crystal  symmetry  system  method  Bader charge of the I atom in charge state +1 [e]  Bader charge of the I atom in charge state 0 [e]
2H-MoTe2  P63/mmc  I on Te's site  r²SCAN+rVV10  -0.28  -0.33